Relaxed structures from a DFT study of interstitial In near the interface of amorphous HfO2 on amorphous In3GaZn2O8

They can include metastable forms and reference structures, such as a clean host or a free molecule. Learned potentials proposed many of the starting structures, and made any amorphous part.

A periodic cell (Ga10Hf40In31O160Zn20, charge +3), relaxed in r2SCAN:
261
Lattice="11 0 0 0 11 0 0 0 26.6804" pbc="T T T"
O 4.356 5.74 0.344
In 1.74 9.274 0.297
O 5.093 0.005 0.544
Ga 0.833 4.1 0.77
O 3.481 8.261 0.751
O 10.509 5.407 0.916
In 9.621 1.846 0.969
Zn 5.046 1.885 1.083
O 0.423 7.785 1.157
O 6.983 5.312 1.441
Zn 6.918 7.411 1.453
O 7.43 9.636 1.495
O 8.868 7.345 1.648
In 9.628 9.401 1.807
O 0.568 2.639 1.934
O 0.711 10.207 1.94
O 1.939 5.04 2.032
In 4.856 9.497 1.987
In 1.851 0.964 2.061
In 3.66 6.495 2.124
Zn 7.208 0.411 2.236
In 8.873 5.237 2.303
O 3.556 2.163 2.411
Ga 0.738 6.454 2.432
O 9.231 0.408 2.483
O 6.379 2.251 2.531
Zn 5.921 4.108 2.463
O 9.112 3.182 2.759
O 5.385 7.598 2.785
O 3.141 10.413 2.968
Zn 3.009 3.783 3.311
O 2.127 7.313 3.338
O 4.582 4.996 3.484
O 5.809 10.687 3.552
O 10.523 5.838 3.672
In 1.572 9.231 3.729
Zn 4.306 0.888 3.785
Zn 7.742 2.358 3.939
O 10.291 9.075 3.907
In 10.97 3.427 3.952
O 0.719 1.28 4.204
O 7.891 5.584 4.211
In 9.98 0.133 4.485
In 5.775 6.53 4.647
In 9.231 7.346 4.592
O 8.03 0.631 4.94
O 1.857 3.79 4.867
O 7.28 8.026 4.939
In 6.671 9.9 5.311
O 3.543 1.377 5.443
O 9.78 3.603 5.642
O 7.044 3.008 5.65
O 3.872 6.831 5.74
Ga 8.064 4.575 5.792
O 1.898 9.186 5.798
In 1.568 1.379 6.152
In 2.646 5.182 6.205
O 6.276 5.376 6.303
O 4.768 9.676 6.343
O 10.727 0.11 6.475
O 9.897 7.904 6.484
Ga 3.417 8.408 6.525
Ga 4.251 0.39 6.82
Zn 5.467 3.484 6.807
Zn 0.266 9.206 6.828
In 7.649 1.377 6.926
O 7.527 10.302 7.204
O 5.586 1.48 7.413
O 8.732 5.268 7.423
O 1.003 5.489 7.397
O 3.797 4.093 7.509
In 10.533 3.964 7.641
O 2.731 0.383 7.845
Ga 9.088 7.029 7.823
O 0.848 2.287 7.936
O 9.067 2.263 8.105
Zn 6.529 5.894 8.087
O 3.021 8.07 8.365
In 10.371 0.594 8.533
O 7.537 7.535 8.722
O 0.481 9.734 8.736
O 6.359 3.92 8.772
Zn 1.381 6.603 8.899
In 7.076 9.662 9.085
O 10.348 6.906 9.168
Zn 5.41 1.21 9.388
Zn 2.133 1.973 9.355
In 2.571 9.922 9.368
In 4.366 4.327 9.535
O 4.941 10.259 9.625
O 7.27 1.049 9.735
O 5.423 6.237 9.681
In 8.026 3.266 9.757
O 10.054 4.164 9.783
O 9.11 9.979 9.787
O 3.994 2.334 9.913
Ga 10.456 8.665 10.029
O 2.706 5.648 10.142
In 3.882 7.375 10.278
O 10.466 1.136 10.544
O 1.211 7.982 10.473
Ga 9.8 5.826 10.72
O 2.293 0.397 10.782
In 6.999 6.987 10.975
O 1.665 2.926 11.178
O 8.024 5.214 11.165
O 9.234 7.618 11.241
O 6.715 9.043 11.169
In 8.551 0.538 11.268
O 3.532 8.964 11.519
In 10.628 2.988 11.619
Ga 5.159 10.04 11.559
O 8.516 2.65 11.775
Zn 0.734 0.296 11.881
In 3.544 1.862 11.958
In 2.079 4.79 11.998
O 4.059 4.009 12.057
O 10.904 5.229 12.12
O 5.401 0.833 12.259
O 5.315 6.735 12.406
In 1.663 8.207 12.421
O 10.996 9.602 12.469
Zn 8.096 4.199 12.919
In 8.948 8.739 12.928
O 8.145 10.726 13.115
O 10.814 1.429 13.224
Ga 5.017 5.087 13.162
O 2.167 6.401 13.382
O 5.302 9.748 13.537
O 2.62 0.929 13.67
O 6.424 4.112 13.778
O 1.234 3.848 13.886
O 10.543 7.515 13.973
O 7.651 7.61 14.012
Zn 5.783 7.874 13.957
Hf 6.342 0.437 14.226
Hf 0.057 5.591 14.319
O 9.335 4.49 14.37
O 2.2 8.7 14.447
Zn 0.189 9.206 14.476
In 3.543 10.248 14.593
Zn 9.646 0.761 14.723
Hf 1.164 2.084 14.699
O 4.324 5.327 14.914
O 5.229 1.967 15.103
Hf 3.027 6.877 15.31
O 7.941 0.413 15.528
Zn 8.323 6.806 15.585
O 4.711 8.056 15.609
O 0.252 10.666 15.572
O 10.441 2.328 15.745
Hf 5.839 3.955 15.758
O 1.484 5.733 15.891
O 5.446 10.669 15.959
O 10.013 5.978 16.201
O 2.429 2.435 16.255
O 7.518 2.872 16.379
Hf 9.3 3.903 16.426
O 6.932 5.528 16.351
O 2.864 10.809 16.474
Hf 4.265 1.323 16.875
O 2.253 7.868 17.124
O 7.61 8.007 17.052
Hf 1.249 9.71 17.1
Hf 5.75 8.943 17.189
O 4.645 3.434 17.313
Hf 7.82 1.055 17.437
O 10.665 8.298 17.497
O 0.101 4.14 17.614
Hf 0.569 6.409 17.654
O 9.477 10.786 17.82
Hf 1.978 3.368 17.96
O 8.647 4.75 18.172
O 5.902 1.314 18.255
O 9.217 2.189 18.346
Hf 7.092 6.06 18.34
O 5.247 7.419 18.386
Hf 8.942 8.897 18.451
O 4.479 9.92 18.537
O 7.145 10.11 18.451
O 3.327 1.944 18.723
O 2.149 5.233 18.726
O 1.224 10.697 18.761
O 0.849 2.196 19.192
O 5.967 4.854 19.296
Hf 10.407 0.663 19.43
Hf 5.228 3.059 19.47
Hf 10.04 3.784 19.488
O 10.682 5.963 19.515
O 8.293 7.253 19.529
Hf 3.709 8.217 19.57
O 1.592 7.838 19.802
Hf 5.868 10.759 20.048
O 9.969 9.537 20.108
Hf 2.473 0.786 20.224
O 6.835 2.454 20.471
O 8.649 4.611 20.699
Hf 1.545 5.864 20.672
O 3.679 6.553 20.677
O 4.513 1.089 20.758
O 9.76 2.08 20.813
O 2.734 9.837 20.866
O 5.074 9.066 20.951
O 0.459 4.095 21.077
O 0.586 0.291 21.154
O 4.327 3.73 21.172
Hf 9.299 6.421 21.19
Hf 0.713 9.156 21.267
O 7.347 10.658 21.331
O 2.288 2.038 21.806
O 0.129 7.056 21.885
Hf 7.53 3.488 21.989
O 8.029 7.666 22.12
Hf 0.288 2.251 22.193
Hf 4.432 5.531 22.284
O 6.447 5.211 22.413
O 2.275 5.691 22.554
Hf 4.172 2.206 22.712
Hf 3.894 9.202 22.701
Hf 8.221 9.579 22.688
O 1.966 8.616 22.888
O 10.23 9.428 22.855
O 8.905 5.418 23.086
O 4.201 0.101 23.166
O 6.225 2.388 23.248
O 8.934 2.669 23.318
O 4.807 7.414 23.3
O 4.046 4.086 23.655
O 0.59 0.738 23.791
Hf 7.288 6.615 23.833
O 0.468 3.334 23.889
Hf 1.365 6.896 23.868
O 7.292 8.685 24.285
O 8.624 10.969 24.272
O 3.237 1.897 24.622
Hf 9.723 4.262 24.602
Hf 7.53 1.74 24.72
Hf 10.509 10.284 24.746
O 6.14 0.226 24.946
O 10.949 5.951 24.941
O 3.765 9.239 24.897
O 5.77 5.821 25.004
O 2.815 6.321 25.076
Hf 4.137 0.169 25.317
Hf 1.186 1.916 25.34
O 0.595 8.536 25.284
O 8.052 3.534 25.54
O 8.433 6.263 25.512
Hf 3.858 4.312 25.629
Hf 4.498 7.393 25.621
Hf 7.275 9.907 26.1
O 10.597 3.134 26.227
O 9.288 9.166 26.243
O 10.855 0.577 26.269
O 2.174 3.536 26.333
Zn 6.744 4.706 26.319
O 5.31 3.143 26.352
Hf 10.052 7.144 26.382
O 2.395 0.34 26.549
O 6.055 8.291 26.576
O 7.92 0.973 26.677

A periodic cell (Ga10Hf40In31O160Zn20, charge +1), relaxed in r2SCAN:
261
Lattice="11 0 0 0 11 0 0 0 26.6804" pbc="T T T"
O 7.91 0.91 -0.002
In 1.737 9.22 0.292
O 4.373 5.668 0.354
O 5.059 10.964 0.525
O 3.484 8.211 0.74
Ga 0.862 4.057 0.75
In 9.623 1.822 0.947
O 10.533 5.369 0.929
Zn 5.044 1.846 1.055
O 0.411 7.76 1.145
O 6.991 5.277 1.445
Zn 6.92 7.373 1.44
O 7.431 9.594 1.476
O 8.871 7.31 1.605
In 9.635 9.366 1.795
O 0.579 2.604 1.921
O 0.725 10.175 1.937
O 1.948 5.006 2.025
In 4.856 9.472 1.974
In 1.858 0.933 2.059
In 3.665 6.457 2.116
Zn 7.226 0.394 2.188
In 8.882 5.241 2.323
O 3.559 2.148 2.392
Ga 0.741 6.426 2.415
O 9.245 0.382 2.463
O 6.391 2.243 2.486
Zn 5.911 4.094 2.473
O 9.128 3.179 2.732
O 5.388 7.578 2.771
O 3.148 10.386 2.972
Zn 3.024 3.754 3.34
O 2.13 7.293 3.317
O 4.584 4.988 3.499
O 5.826 10.687 3.511
O 10.529 5.86 3.679
In 1.573 9.206 3.744
Zn 4.317 0.87 3.769
Zn 7.746 2.381 3.904
In 10.976 3.42 3.943
O 10.29 9.07 3.889
O 0.726 1.288 4.2
O 7.898 5.643 4.203
In 9.992 0.124 4.488
In 5.775 6.576 4.653
In 9.255 7.365 4.657
O 8.052 0.687 4.915
O 1.853 3.822 4.877
O 7.292 8.076 4.927
In 6.677 9.95 5.293
O 3.568 1.417 5.405
O 7.034 3.092 5.583
O 9.781 3.658 5.614
O 3.874 6.893 5.739
Ga 8.076 4.639 5.787
O 1.891 9.188 5.802
In 1.595 1.441 6.146
In 2.607 5.264 6.213
O 6.292 5.448 6.31
O 4.767 9.735 6.326
O 10.767 0.127 6.469
O 9.912 8.036 6.513
Ga 3.421 8.46 6.564
Ga 4.28 0.461 6.819
Zn 5.467 3.591 6.795
In 7.635 1.488 6.892
Zn 0.345 9.252 6.958
O 7.486 10.419 7.162
O 5.581 1.61 7.378
O 8.794 5.408 7.352
O 0.979 5.612 7.406
O 3.784 4.178 7.487
In 10.528 4.058 7.634
O 2.737 0.458 7.794
O 0.856 2.39 7.888
Ga 9.113 7.152 7.861
O 9.057 2.387 8.042
Zn 6.496 6.017 8.098
O 2.968 8.154 8.379
In 10.313 0.647 8.462
O 7.513 7.618 8.675
O 6.367 4.064 8.751
O 0.555 9.827 8.863
Zn 1.322 6.709 8.965
In 7.038 9.725 9.027
O 10.346 7.098 9.23
Zn 2.12 2.18 9.34
Zn 5.43 1.393 9.375
In 2.682 10.059 9.386
In 4.37 4.471 9.512
O 4.988 10.467 9.501
O 9.067 10.112 9.607
O 5.349 6.407 9.685
O 7.279 1.289 9.753
In 8.032 3.378 9.776
O 10.022 4.334 9.759
O 4.003 2.493 9.913
O 2.671 5.67 10.108
Ga 10.485 8.834 10.2
O 10.38 1.383 10.384
In 3.721 7.428 10.387
O 2.305 0.613 10.712
O 1.234 7.896 10.739
Ga 9.753 5.982 10.759
In 6.96 7.105 10.979
O 1.651 3.144 11.137
O 7.963 5.287 11.141
O 6.67 9.174 11.092
In 8.563 0.591 11.21
O 9.076 7.703 11.287
O 3.548 9.184 11.336
Zn 0.618 0.427 11.506
Ga 5.138 10.166 11.485
In 10.637 3.161 11.59
O 8.569 2.743 11.821
O 10.62 9.811 11.879
In 3.516 2.033 11.961
In 2.037 5.018 12.045
O 3.993 4.157 12.118
O 10.859 5.37 12.14
O 5.354 0.903 12.253
O 5.327 6.777 12.445
In 1.465 8.435 12.746
Zn 8.096 4.302 12.907
In 9.1 8.857 13.045
O 10.926 1.483 13.097
O 8.131 10.86 13.086
Ga 5.013 5.143 13.233
O 5.273 9.746 13.496
O 2.228 6.583 13.572
O 2.6 1.345 13.717
Zn 1.461 10.768 13.692
O 6.422 4.117 13.773
O 1.142 4.082 13.874
O 10.686 7.716 13.869
Zn 5.856 7.921 13.92
O 7.714 7.796 14.091
Hf 6.288 0.407 14.177
O 9.235 4.819 14.385
Hf 0.047 5.825 14.39
Zn 9.565 0.832 14.53
Hf 1.079 2.346 14.704
In 3.579 9.741 14.802
O 4.389 5.274 15.019
O 5.251 1.947 15.086
O 0.273 10.955 15.239
O 7.917 0.359 15.488
Zn 8.342 6.763 15.522
O 10.238 2.472 15.567
Hf 3.057 6.73 15.647
O 4.764 8.033 15.608
O 1.957 8.506 15.556
Hf 5.869 3.876 15.753
O 1.448 5.631 16.027
O 5.423 10.605 15.954
O 2.371 2.474 16.246
O 10.041 6.051 16.306
O 7.533 2.811 16.411
Hf 9.226 4.023 16.402
O 7.086 5.406 16.358
O 2.801 10.845 16.42
Hf 4.229 1.272 16.791
Hf 0.946 9.866 16.763
O 7.675 7.926 17.049
Hf 5.849 8.906 17.209
O 4.668 3.368 17.305
Hf 7.835 0.976 17.378
O 10.849 8.218 17.546
O 0.044 4.018 17.635
O 2.728 7.218 17.647
O 9.684 10.601 17.624
Hf 0.675 6.334 17.822
Hf 1.909 3.236 18.017
O 5.902 1.218 18.188
O 8.629 4.588 18.257
O 9.219 1.954 18.417
Hf 7.109 5.982 18.352
O 5.402 7.337 18.383
Hf 9.043 8.767 18.376
O 7.266 10.063 18.434
O 4.533 9.774 18.528
O 1.24 10.64 18.618
O 3.323 1.829 18.675
O 2.122 4.977 18.923
O 0.828 2.078 19.251
O 5.983 4.753 19.297
Hf 10.434 0.476 19.396
Hf 5.223 2.948 19.412
Hf 3.613 8.003 19.373
Hf 10.014 3.609 19.511
O 8.365 7.146 19.503
O 10.66 5.785 19.585
O 1.462 7.622 19.828
Hf 5.906 10.652 20.038
Hf 2.493 0.595 20.126
O 9.96 9.448 20.078
O 6.821 2.332 20.436
O 4.519 0.966 20.707
O 3.657 6.491 20.687
O 2.744 9.62 20.739
O 9.784 1.886 20.844
O 8.665 4.462 20.767
Hf 1.506 5.694 20.764
O 5.158 9.014 20.961
O 0.65 0.109 21.11
O 4.343 3.624 21.151
O 0.42 3.949 21.152
Hf 9.288 6.294 21.207
Hf 0.718 8.999 21.252
O 7.398 10.623 21.323
O 2.309 1.889 21.723
Hf 7.465 3.36 21.969
O 0.094 6.923 21.963
Hf 0.331 2.09 22.149
O 8.012 7.582 22.095
Hf 4.437 5.426 22.251
O 6.445 5.118 22.403
O 2.291 5.591 22.613
Hf 3.935 9.076 22.597
Hf 4.148 2.087 22.664
Hf 8.214 9.499 22.663
O 1.98 8.509 22.847
O 10.219 9.345 22.842
O 8.892 5.373 23.126
O 4.194 10.978 23.117
O 6.185 2.276 23.245
O 8.857 2.596 23.324
O 4.83 7.304 23.291
O 4.046 3.984 23.635
O 0.618 0.623 23.776
Hf 7.267 6.548 23.819
O 0.441 3.197 23.861
Hf 1.362 6.832 23.891
O 7.284 8.614 24.269
O 8.608 10.899 24.268
O 3.217 1.781 24.569
Hf 9.728 4.159 24.566
Hf 7.499 1.679 24.728
Hf 10.498 10.211 24.724
O 6.127 0.139 24.937
O 10.94 5.862 24.945
O 3.762 9.137 24.864
O 5.761 5.728 25.003
O 2.813 6.25 25.106
Hf 4.122 0.062 25.272
Hf 1.19 1.84 25.321
O 0.595 8.465 25.266
O 8.396 6.236 25.529
O 8.081 3.458 25.571
Hf 3.892 4.253 25.608
Hf 4.499 7.326 25.608
Hf 7.283 9.837 26.076
O 10.834 0.528 26.241
O 10.626 3.096 26.22
O 9.293 9.11 26.228
O 5.344 3.062 26.291
O 2.203 3.46 26.311
Zn 6.783 4.662 26.323
Hf 10.036 7.077 26.372
O 2.385 0.265 26.522
O 6.053 8.235 26.56

A periodic cell (Ga10Hf40In31O160Zn20, charge +3), relaxed in r2SCAN:
261
Lattice="11 0 0 0 11 0 0 0 26.6804" pbc="T T T"
O 4.351 5.725 0.347
In 1.737 9.261 0.299
O 5.084 10.993 0.54
Ga 0.835 4.09 0.765
O 3.48 8.249 0.751
O 10.512 5.398 0.918
In 9.618 1.839 0.96
Zn 5.043 1.875 1.073
O 0.417 7.778 1.153
O 6.979 5.301 1.441
Zn 6.915 7.4 1.449
O 7.429 9.626 1.491
O 8.865 7.335 1.631
In 9.63 9.39 1.805
O 0.566 2.628 1.928
O 0.715 10.197 1.944
O 1.938 5.029 2.034
In 4.856 9.489 1.985
In 1.85 0.955 2.057
In 3.66 6.485 2.129
Zn 7.211 0.405 2.226
In 8.871 5.241 2.307
O 3.553 2.16 2.403
Ga 0.737 6.448 2.427
O 9.233 0.401 2.477
O 6.375 2.244 2.522
Zn 5.915 4.102 2.468
O 9.113 3.183 2.748
O 5.387 7.591 2.787
O 3.143 10.406 2.971
Zn 3.008 3.774 3.317
O 2.125 7.306 3.336
O 4.581 4.991 3.493
O 5.814 10.682 3.547
O 10.522 5.842 3.675
In 1.578 9.223 3.743
Zn 4.314 0.887 3.771
Zn 7.745 2.365 3.922
In 10.966 3.425 3.945
O 10.294 9.07 3.903
O 0.716 1.281 4.2
O 7.891 5.6 4.211
In 9.982 0.126 4.483
In 9.243 7.35 4.615
In 5.78 6.537 4.653
O 8.036 0.647 4.931
O 1.852 3.786 4.875
O 7.289 8.035 4.951
In 6.676 9.91 5.309
O 3.552 1.381 5.427
O 7.034 3.038 5.62
O 9.778 3.612 5.636
O 3.876 6.834 5.741
Ga 8.07 4.594 5.793
O 1.914 9.17 5.813
In 1.577 1.403 6.138
In 2.632 5.198 6.203
O 6.287 5.403 6.323
O 4.779 9.681 6.358
O 10.75 0.097 6.468
O 9.913 7.939 6.498
Ga 3.434 8.402 6.553
Ga 4.26 0.403 6.812
Zn 5.468 3.52 6.783
In 7.633 1.415 6.902
Zn 0.306 9.209 6.873
O 7.529 10.34 7.197
O 5.579 1.516 7.406
O 8.758 5.303 7.403
O 1.008 5.508 7.421
O 3.791 4.094 7.492
In 10.529 3.983 7.644
O 2.738 0.402 7.832
Ga 9.1 7.057 7.832
O 0.846 2.303 7.92
O 9.054 2.291 8.078
Zn 6.531 5.939 8.111
O 3.037 8.051 8.391
In 10.336 0.597 8.487
O 7.547 7.559 8.727
O 6.382 3.963 8.764
O 0.52 9.764 8.794
Zn 1.396 6.624 8.921
In 7.059 9.675 9.06
O 10.341 6.946 9.191
Zn 2.194 2.007 9.28
Zn 5.4 1.258 9.384
In 2.645 9.915 9.364
In 4.395 4.374 9.498
O 4.933 10.32 9.596
O 5.424 6.289 9.721
O 9.111 10.012 9.746
O 7.258 1.113 9.756
In 8.03 3.269 9.768
O 10.03 4.2 9.786
O 4.006 2.403 9.934
Ga 10.472 8.699 10.071
O 2.727 5.619 10.155
In 3.855 7.36 10.417
O 10.358 1.245 10.463
O 1.227 7.922 10.523
O 2.356 0.446 10.709
Ga 9.798 5.876 10.735
In 7.033 7.056 11.012
O 6.692 9.098 11.118
O 1.635 2.889 11.195
O 8.031 5.263 11.188
In 8.512 0.514 11.269
O 9.256 7.687 11.306
Zn 0.687 0.396 11.544
O 3.515 9.018 11.538
Ga 5.134 10.056 11.543
In 10.596 3.039 11.626
O 8.509 2.661 11.819
In 3.513 1.848 11.973
In 2.079 4.763 11.99
O 10.92 5.235 12.11
O 4.024 3.969 12.168
O 5.362 0.839 12.274
O 0.022 9.7 12.288
O 5.342 6.736 12.445
In 1.44 8.057 12.531
Zn 8.064 4.236 12.923
In 9.191 8.755 13.109
O 10.903 1.353 13.192
Ga 4.988 5.097 13.209
O 8.231 10.746 13.158
O 2.294 6.352 13.391
O 5.434 9.744 13.528
O 2.554 0.764 13.73
O 6.405 4.116 13.803
O 10.749 7.492 13.833
O 1.209 3.869 13.874
Zn 0.986 10.422 13.853
O 7.75 7.642 14.033
Zn 5.878 7.873 13.967
Hf 6.366 0.459 14.221
Hf 0.041 5.602 14.335
O 9.302 4.529 14.377
O 2.184 8.754 14.432
Zn 9.608 0.734 14.709
Hf 1.131 2.149 14.726
In 3.72 10.084 14.686
O 4.344 5.35 14.982
O 5.206 1.959 15.107
Hf 3.01 6.876 15.306
O 0.144 10.646 15.51
O 7.916 0.429 15.552
Zn 8.314 6.795 15.616
O 4.706 8.105 15.579
O 10.399 2.356 15.685
Hf 5.821 3.941 15.777
O 1.488 5.714 15.899
O 5.469 10.669 15.975
O 2.42 2.433 16.244
O 10.017 5.999 16.2
O 7.5 2.869 16.399
Hf 9.267 3.922 16.43
O 6.949 5.505 16.361
O 2.844 10.782 16.453
Hf 4.234 1.298 16.869
Hf 1.161 9.683 16.976
O 2.226 7.863 17.102
O 7.591 7.986 17.075
Hf 5.753 8.937 17.218
O 4.61 3.426 17.324
Hf 7.799 1.052 17.453
O 10.642 8.274 17.53
O 0.096 4.126 17.596
Hf 0.575 6.411 17.662
O 9.448 10.762 17.809
Hf 1.979 3.369 17.959
O 5.878 1.299 18.25
O 8.646 4.747 18.184
O 9.227 2.178 18.322
Hf 7.077 6.045 18.352
O 5.218 7.396 18.368
Hf 8.931 8.876 18.467
O 4.468 9.908 18.539
O 7.128 10.094 18.469
O 3.311 1.919 18.707
O 2.147 5.223 18.733
O 1.19 10.674 18.672
O 0.85 2.186 19.18
O 5.96 4.827 19.299
Hf 10.414 0.637 19.392
Hf 5.208 3.033 19.464
Hf 10.043 3.762 19.484
O 10.674 5.934 19.519
O 8.276 7.23 19.542
Hf 3.67 8.204 19.553
O 1.565 7.803 19.792
O 9.949 9.524 20.114
Hf 5.853 10.743 20.06
Hf 2.455 0.75 20.188
O 6.821 2.42 20.458
O 4.49 1.074 20.745
O 8.65 4.575 20.704
Hf 1.533 5.841 20.679
O 3.665 6.552 20.681
O 9.765 2.048 20.794
O 2.714 9.804 20.836
O 5.056 9.048 20.94
O 0.585 0.258 21.12
O 0.458 4.069 21.076
O 4.31 3.714 21.165
Hf 9.289 6.391 21.195
Hf 0.697 9.128 21.26
O 7.323 10.642 21.351
O 2.277 2.002 21.78
O 0.116 7.033 21.887
Hf 7.509 3.461 21.979
O 8.023 7.646 22.122
Hf 0.283 2.218 22.177
Hf 4.423 5.514 22.279
O 6.438 5.191 22.407
O 2.268 5.675 22.558
Hf 4.152 2.183 22.7
Hf 3.888 9.175 22.691
Hf 8.215 9.56 22.689
O 1.959 8.597 22.876
O 10.226 9.411 22.853
O 8.896 5.404 23.087
O 4.193 0.076 23.153
O 6.206 2.364 23.239
O 8.912 2.65 23.305
O 4.807 7.395 23.297
O 4.035 4.066 23.649
O 0.585 0.717 23.778
Hf 7.277 6.598 23.832
O 0.454 3.308 23.874
Hf 1.358 6.883 23.872
O 7.288 8.667 24.286
O 8.618 10.953 24.271
O 3.223 1.871 24.606
Hf 9.717 4.241 24.591
Hf 7.517 1.723 24.713
Hf 10.505 10.267 24.742
O 6.133 0.206 24.941
O 10.941 5.932 24.937
O 3.758 9.219 24.891
O 5.76 5.801 25.004
O 2.81 6.308 25.078
Hf 4.129 0.148 25.308
Hf 1.179 1.902 25.328
O 0.593 8.52 25.28
O 8.047 3.517 25.532
O 8.424 6.249 25.511
Hf 3.859 4.302 25.624
Hf 4.493 7.379 25.623
Hf 7.274 9.893 26.097
O 10.596 3.127 26.22
O 9.287 9.154 26.238
O 10.85 0.567 26.26
O 5.309 3.125 26.335
O 2.172 3.521 26.323
Zn 6.746 4.691 26.319
Hf 10.045 7.129 26.379
O 2.39 0.324 26.543
O 6.051 8.279 26.573
O 7.915 0.961 26.673
